Relaxed structures from a DFT study of an O vacancy near the interface of amorphous SiO2 on β-Ga2O3(-201)

They can include metastable forms and reference structures, such as a clean host or a free molecule. Learned potentials proposed many of the starting structures, and made any amorphous part.

A reaction's end (Ga60H2O155Si33), relaxed in r2SCAN:
250
Lattice="10.5862 0 0 0.3246 10.5813 0 0 0 27.0751" pbc="T T T"
Ga 8.001 0.594 0.34
Ga 4.099 6.819 0.364
Ga 10.284 2.899 0.593
Ga 1.779 4.763 0.676
O 9.778 1.127 0.817
O 3.517 5.158 0.92
O 5.835 7.174 0.902
O 8.06 9.396 0.856
O 8.998 6.582 1.044
O 2.047 0.371 1.209
O 1.418 3.055 1.16
O 10.779 8.911 1.229
Ga 6.385 8.848 1.268
O 6.944 1.648 1.362
O 4.114 2.381 1.448
O 6.31 4.484 1.43
O 3.022 8.014 1.36
O 5.128 10.114 1.442
O 9.082 3.883 1.511
O 0.832 6.002 1.629
Ga 0.158 0.091 2.247
Ga 7.463 3.238 2.245
Ga 4.583 4.075 2.211
Ga 9.05 8.447 2.217
Ga 5.323 1.208 2.28
Ga 6.607 6.108 2.307
Ga 2.484 2.093 2.401
Ga 1.463 7.559 2.41
Ga 3.53 9.615 2.371
Ga 9.711 5.463 2.503
O 7.227 7.999 2.941
O 9.534 10.05 3.217
O 0.804 1.509 3.314
O 1.721 9.318 3.297
O 3.506 0.729 3.422
O 5.802 2.868 3.407
O 3.016 3.646 3.424
O 7.986 5.322 3.413
O 5.111 5.671 3.377
O 10.084 7.296 3.377
O 6.371 0.099 3.573
O 8.546 2.282 3.596
O 4.555 8.541 3.619
O 0.149 4.377 3.687
O 2.332 6.522 3.738
Ga 8.041 0.606 4.105
Ga 10.239 2.681 4.159
Ga 1.862 4.807 4.192
Ga 4.056 6.877 4.203
Ga 6.218 9.039 4.201
Ga 5.609 3.081 5.207
Ga 7.799 5.224 5.249
Ga 9.954 7.325 5.237
Ga 1.556 9.429 5.179
Ga 3.43 0.928 5.262
O 5.109 1.411 5.825
O 7.297 3.554 5.811
O 1.047 7.773 5.809
O 3.228 9.834 5.812
O 9.488 5.654 5.85
O 6.602 6.43 5.947
O 8.74 8.526 5.905
O 0.071 0.042 5.959
O 7.91 0.716 5.983
O 2.264 2.13 6.031
O 10.104 2.808 6.026
O 4.449 4.255 6.015
O 3.858 7.037 6.045
O 6.031 9.173 6.021
O 1.679 4.911 6.051
Ga 0.711 1.553 7.042
Ga 8.327 2.454 7.008
Ga 2.903 3.656 7.037
Ga 5.072 5.802 7.008
Ga 2.091 6.67 7.011
Ga 7.221 7.937 7.021
Ga 9.412 10.037 6.965
Ga 6.118 0.353 7.054
Ga 10.524 4.543 7.065
Ga 4.248 8.798 7.067
O 9.52 1.207 8.032
O 3.285 5.406 8.015
O 5.463 7.555 8.023
O 7.647 9.671 8.001
O 6.802 1.866 8.085
O 1.103 3.305 8.108
O 8.958 3.958 8.096
O 0.577 6.076 8.114
O 2.71 8.168 8.089
O 4.875 10.354 8.056
O 6.109 4.741 8.224
O 8.287 6.847 8.191
O 10.444 8.945 8.17
O 1.721 0.475 8.281
O 3.925 2.616 8.306
Ga 5.624 3.068 8.825
Ga 7.793 5.187 8.797
Ga 9.963 7.287 8.782
Ga 1.536 9.379 8.811
Ga 3.402 0.942 8.916
Ga 3.113 5.487 9.824
Ga 9.393 1.27 9.877
Ga 5.247 7.692 9.881
Ga 7.484 9.755 9.866
Ga 0.919 3.423 9.986
O 6.981 8.061 10.329
O 9.206 10.169 10.322
O 4.788 5.979 10.368
O 0.451 1.741 10.526
O 2.611 3.871 10.536
O 7.66 5.293 10.64
O 9.837 7.312 10.638
O 4.162 8.933 10.619
O 1.327 9.325 10.645
O 5.987 0.282 10.693
O 3.184 1.15 10.73
O 5.682 3.204 10.678
O 10.283 4.55 10.848
O 2.12 6.585 10.964
O 8.344 2.188 11.179
Ga 5.826 4.923 11.589
Ga 7.93 7.045 11.59
Ga 10.235 9.144 11.603
Ga 6.481 1.74 11.75
Ga 0.338 6.161 11.712
Ga 2.689 8.435 11.733
Ga 1.496 0.751 11.892
Ga 3.593 2.754 11.903
Ga 8.729 4.106 11.916
Ga 4.693 10.425 11.907
O 8.614 8.661 12.396
O 10.398 0.157 12.597
H 7.228 3.854 12.572
O 4.241 4.411 12.619
O 6.333 6.437 12.567
O 4.861 1.587 12.666
Ga 2.989 5.72 12.731
O 2.952 10.062 12.652
O 0.699 7.858 12.831
Ga 9.135 1.389 12.937
O 1.979 2.332 12.872
O 8.964 5.961 12.915
O 1.296 5.129 12.967
O 3.639 7.357 12.979
O 5.686 9.327 13.134
O 7.474 0.745 13.291
O 9.712 3.077 13.311
Ga 7.456 9.505 13.512
Ga 5.373 7.576 13.742
Ga 0.875 3.507 13.769
H 6.152 3.714 14.118
Si 8.416 6.561 14.428
Si 0.599 7.849 14.489
O 7.359 7.821 14.472
O 9.765 7.253 15.01
O 0.863 9.372 14.959
O 1.676 6.81 15.076
O 7.81 5.276 15.234
Si 6.81 3.97 15.381
O 4.827 7.197 15.421
O 0.944 4.132 15.455
O 9.274 0.448 15.654
O 7.63 2.603 15.756
Si 1.534 5.506 16.056
Si 0.514 10.462 16.099
O 1.189 1.168 16.244
O 5.597 4.231 16.424
O 3.089 5.285 16.418
Si 8.122 1.263 16.508
O 3.337 2.785 16.648
Si 4.846 7.955 16.803
O 6.879 0.311 16.938
O 3.879 9.29 16.882
Si 4.089 4.172 17.002
O 6.376 8.435 17.164
Si 2.113 1.98 17.338
O 0.576 5.952 17.276
O 0.555 9.621 17.466
O 8.934 1.672 17.838
Si 6.734 9.747 18.026
O 4.285 7.096 18.076
O 2.907 0.951 18.271
O 1.25 2.92 18.344
O 8.161 4.161 18.275
Si 3.777 10.033 18.332
O 4.26 4.503 18.595
Si 10.644 6.281 18.756
O 5.343 10.096 18.841
O 9.034 6.485 18.877
Si 8.488 2.732 18.957
O 6.408 6.066 19.006
Si 0.985 9.199 18.97
O 7.976 9.489 19.043
Si 4.797 5.963 19.092
Si 7.856 5.445 19.234
O 2.583 9.345 19.217
O 0.703 7.65 19.269
O 7.084 2.245 19.612
O 0.522 5.069 19.714
Si 0.641 3.461 19.753
O 10.531 10.086 19.87
O 9.746 2.823 19.967
Si 8.976 9.781 20.287
O 4.26 6.231 20.587
O 7.899 4.904 20.757
O 1.519 3.104 21.044
O 8.029 0.425 21.128
Si 6.893 1.562 21.073
O 5.398 0.963 21.208
O 9.087 8.532 21.317
O 3.252 10.354 21.744
Si 7.238 4.324 22.115
Si 4.362 5.687 22.108
Si 4.124 0.826 22.191
O 7.234 2.703 22.169
O 5.69 4.769 22.238
O 3.522 2.293 22.429
Si 2.335 3.373 22.409
O 3.023 4.833 22.464
O 0.872 8.807 22.568
Si 9.811 8.637 22.766
Si 2.141 9.807 22.851
O 4.507 6.94 23.113
O 8.184 4.894 23.284
O 1.16 0.59 23.39
O 9.225 9.979 23.481
O 4.715 0.341 23.616
O 9.335 7.315 23.577
O 1.347 3.147 23.707
O 3.077 9.209 24.024
Si 8.264 6.234 24.178
O 6.763 6.762 24.344
Si 0.809 1.78 24.393
Si 5.224 7.183 24.561
O 9.806 1.639 24.671
Si 4.392 9.919 24.687
Si 8.938 0.244 24.85
O 5.416 8.742 25.022
O 7.616 0.684 25.635
O 8.737 5.809 25.644
O 4.289 6.509 25.672
O 1.476 1.541 25.875
O 9.936 9.739 25.878
O 3.671 0.149 26.034
O 0.263 7.262 26.273
O 1.813 9.444 26.302
Si 2.187 0.283 26.642
O 0.17 4.646 26.672
Si 0.389 8.817 26.652
Si 9.84 6.065 26.765

A reaction's end (Ga60H2O155Si33), relaxed in r2SCAN:
250
Lattice="10.5862 0 0 0.3246 10.5813 0 0 0 27.0751" pbc="T T T"
Ga 8.005 0.591 0.35
Ga 4.104 6.815 0.375
Ga 10.288 2.897 0.603
Ga 1.783 4.761 0.687
O 9.781 1.124 0.827
O 3.521 5.155 0.932
O 5.839 7.172 0.912
O 8.064 9.393 0.867
O 9.002 6.58 1.055
O 2.051 0.369 1.219
O 1.423 3.052 1.169
O 10.784 8.908 1.239
Ga 6.389 8.845 1.278
O 6.948 1.646 1.372
O 6.314 4.481 1.441
O 3.026 8.011 1.37
O 4.119 2.379 1.458
O 9.086 3.881 1.521
O 5.132 10.111 1.451
O 0.835 5.999 1.639
Ga 4.587 4.072 2.222
Ga 9.054 8.444 2.228
Ga 0.162 0.089 2.257
Ga 5.327 1.205 2.29
Ga 7.467 3.236 2.256
Ga 6.611 6.106 2.318
Ga 2.488 2.09 2.411
Ga 1.467 7.556 2.421
Ga 3.534 9.613 2.38
Ga 9.715 5.46 2.514
O 7.232 7.996 2.952
O 9.538 10.047 3.227
O 0.808 1.507 3.324
O 1.725 9.316 3.307
O 3.51 0.726 3.431
O 5.806 2.866 3.417
O 3.02 3.643 3.434
O 7.99 5.32 3.423
O 5.115 5.668 3.387
O 10.088 7.293 3.387
O 6.375 0.096 3.582
O 8.55 2.279 3.606
O 4.56 8.538 3.628
O 0.153 4.374 3.697
O 2.336 6.519 3.748
Ga 8.045 0.603 4.116
Ga 10.243 2.678 4.169
Ga 1.866 4.804 4.202
Ga 4.06 6.875 4.213
Ga 6.222 9.037 4.212
Ga 5.614 3.079 5.217
Ga 9.958 7.322 5.247
Ga 1.56 9.426 5.189
Ga 3.434 0.926 5.272
Ga 7.803 5.221 5.26
O 5.113 1.408 5.834
O 7.302 3.552 5.821
O 1.052 7.77 5.819
O 3.232 9.831 5.822
O 9.493 5.652 5.86
O 8.744 8.524 5.915
O 0.075 0.04 5.969
O 7.915 0.713 5.993
O 2.268 2.127 6.041
O 10.108 2.805 6.036
O 4.454 4.252 6.025
O 6.606 6.427 5.958
O 6.035 9.17 6.031
O 1.684 4.908 6.062
O 3.862 7.034 6.055
Ga 8.332 2.452 7.018
Ga 2.908 3.654 7.047
Ga 5.077 5.8 7.018
Ga 2.095 6.667 7.021
Ga 7.225 7.934 7.031
Ga 9.416 10.035 6.975
Ga 6.122 0.351 7.064
Ga 0.715 1.551 7.052
Ga 10.528 4.541 7.075
Ga 4.252 8.796 7.077
O 9.524 1.205 8.042
O 3.289 5.403 8.024
O 5.467 7.552 8.033
O 7.652 9.668 8.011
O 6.806 1.863 8.095
O 1.108 3.302 8.119
O 8.962 3.955 8.107
O 0.581 6.073 8.125
O 2.714 8.165 8.1
O 4.879 10.351 8.066
O 6.113 4.739 8.235
O 8.292 6.845 8.201
O 10.448 8.943 8.181
O 1.725 0.473 8.291
O 3.93 2.614 8.316
Ga 5.628 3.065 8.835
Ga 7.797 5.184 8.808
Ga 9.967 7.284 8.792
Ga 1.54 9.376 8.821
Ga 3.406 0.94 8.926
Ga 3.117 5.485 9.834
Ga 9.398 1.267 9.887
Ga 5.251 7.69 9.891
Ga 7.488 9.752 9.876
Ga 0.924 3.42 9.996
O 6.984 8.059 10.34
O 9.21 10.167 10.332
O 4.792 5.977 10.379
O 0.455 1.739 10.536
O 2.615 3.869 10.546
O 9.841 7.31 10.648
O 4.166 8.931 10.63
O 5.992 0.28 10.704
O 3.189 1.147 10.74
O 5.686 3.202 10.688
O 7.665 5.29 10.651
O 1.332 9.323 10.656
O 10.288 4.547 10.859
O 2.124 6.583 10.975
O 8.348 2.186 11.19
Ga 5.83 4.921 11.6
Ga 7.935 7.042 11.599
Ga 10.239 9.142 11.614
Ga 0.341 6.159 11.723
Ga 2.693 8.433 11.745
Ga 6.485 1.737 11.76
Ga 1.501 0.748 11.901
Ga 3.598 2.752 11.912
Ga 8.734 4.103 11.926
Ga 4.697 10.423 11.917
O 8.618 8.659 12.406
O 10.403 0.155 12.607
H 7.234 3.854 12.584
O 4.245 4.409 12.628
O 6.339 6.435 12.578
O 4.865 1.585 12.677
Ga 2.993 5.718 12.739
O 2.957 10.06 12.663
O 0.705 7.856 12.842
Ga 9.14 1.387 12.948
O 1.983 2.329 12.881
O 8.971 5.96 12.924
O 1.3 5.127 12.978
O 3.643 7.354 12.99
O 5.689 9.325 13.144
O 7.479 0.743 13.302
O 9.716 3.075 13.323
Ga 7.46 9.503 13.521
Ga 0.88 3.505 13.778
Ga 5.377 7.573 13.752
H 6.152 3.716 14.132
Si 8.422 6.561 14.437
Si 0.606 7.848 14.5
O 7.364 7.82 14.482
O 9.77 7.254 15.019
O 0.871 9.371 14.97
O 1.681 6.807 15.087
O 7.817 5.277 15.245
Si 6.815 3.973 15.394
O 4.834 7.192 15.432
O 0.954 4.128 15.464
O 9.283 0.453 15.661
O 7.633 2.603 15.768
Si 1.538 5.503 16.067
Si 0.522 10.465 16.107
O 1.199 1.169 16.249
O 5.604 4.238 16.439
O 3.092 5.287 16.438
Si 8.129 1.263 16.517
O 3.347 2.787 16.657
Si 4.854 7.951 16.813
O 6.889 0.307 16.945
O 3.887 9.287 16.89
Si 4.096 4.175 17.016
O 6.385 8.432 17.172
Si 2.123 1.98 17.345
O 0.573 5.947 17.282
O 0.559 9.628 17.476
O 8.941 1.673 17.846
Si 6.742 9.744 18.033
O 4.295 7.096 18.088
O 2.916 0.95 18.276
O 8.164 4.161 18.287
Si 3.785 10.031 18.339
O 1.259 2.919 18.352
O 4.269 4.502 18.609
Si 10.65 6.279 18.766
O 5.35 10.094 18.847
O 9.04 6.482 18.893
Si 8.494 2.731 18.968
O 6.415 6.067 19.028
Si 0.992 9.199 18.978
Si 4.803 5.963 19.107
O 7.983 9.487 19.052
Si 7.863 5.443 19.25
O 2.589 9.346 19.224
O 0.711 7.649 19.271
O 7.092 2.241 19.623
O 0.532 5.068 19.723
Si 0.65 3.459 19.76
O 10.537 10.083 19.882
O 9.755 2.823 19.975
Si 8.982 9.778 20.297
O 4.26 6.231 20.6
O 7.909 4.898 20.771
O 8.033 0.42 21.14
Si 6.897 1.558 21.083
O 1.53 3.1 21.051
O 5.401 0.961 21.216
O 9.092 8.527 21.327
O 3.256 10.349 21.754
Si 7.242 4.319 22.127
Si 4.365 5.684 22.12
Si 4.129 0.821 22.201
O 7.236 2.698 22.18
O 5.694 4.767 22.245
O 3.525 2.287 22.444
Si 2.34 3.368 22.419
O 3.029 4.827 22.477
O 0.876 8.802 22.578
Si 9.815 8.631 22.775
Si 2.145 9.803 22.86
O 4.511 6.936 23.126
O 8.185 4.887 23.299
O 1.162 0.586 23.399
O 9.227 9.971 23.492
O 4.723 0.331 23.623
O 9.341 7.308 23.584
O 1.347 3.143 23.714
O 3.081 9.206 24.034
Si 8.267 6.23 24.19
Si 0.81 1.776 24.401
O 6.768 6.762 24.353
Si 5.228 7.179 24.574
O 9.807 1.634 24.677
Si 4.395 9.916 24.698
Si 8.941 0.239 24.859
O 5.417 8.738 25.038
O 7.619 0.679 25.645
O 8.74 5.808 25.656
O 4.295 6.502 25.684
O 1.476 1.537 25.884
O 9.941 9.737 25.889
O 3.674 0.151 26.041
O 0.267 7.26 26.283
O 1.818 9.44 26.312
Si 2.19 0.281 26.651
O 0.174 4.644 26.682
Si 0.393 8.814 26.663
Si 9.844 6.063 26.776
